Calculated properties

Within MACE-MPA-0 (machine-learned potential), the neutral V_As defect (site 2 of 3) in orthorhombic Al3PAs2 [C222] (24-atom cell, chemical potentials of the pure elements) is found to have a formation energy E_f of 3.50 eV.

The neutral W_Mo defect (site 2 of 2) in orthorhombic NbWMo2S8 [Pmm2] (24-atom cell, chemical potentials of the pure elements) was studied in PET-MAD-S 1.6 (machine-learned potential) (remark: doubtful: it includes the strain energy of another functional's geometry), where its formation energy E_f equals 0.20 eV.

The neutral Ta_Nb defect in hexagonal Ta2NbN3 [P-62c] (36-atom cell, chemical potentials of the pure elements) was studied in MACE-MPA-0 (machine-learned potential), where its formation energy E_f equals -0.16 eV.

Within PBE, the neutral Sb_Al defect in trigonal InAlNSb [P3m1] (36-atom cell, chemical potentials of the pure elements) is found to have a formation energy E_f of 1.99 eV.

Within SevenNet-0+D3(BJ) (machine-learned potential), the neutral H_i defect in tetragonal ordered Al0.5Ga0.5P [P-4m2] (32-atom cell, chemical potentials of the pure elements) is found to have a formation energy E_f of 0.57 eV.

Within PBEsol, the neutral Zr_i defect in orthorhombic ordered Zr0.5Ti0.5Si2 [Amm2] (30-atom cell, chemical potentials of the pure elements) is found to have a formation energy E_f of 5.21 eV.

The neutral V_O defect (next to 5 Mg and 1 Zn) in monoclinic Mg2ZnO3 [P2_1/m] (24-atom cell, chemical potentials of the pure elements) was studied in PBE+D3(BJ) (remark: doubtful: it includes the strain energy of another functional's geometry), where its formation energy E_f equals 6.08 eV.

A neutral Se-on-Ge antisite in SnGeSe4 [P-3m1] (24-atom cell, from the pure elements) was studied in MACE-MPA-0 (machine-learned potential) (remark: doubtful: it includes the strain energy of another functional's geometry), where its formation energy E_f equals 0.90 eV.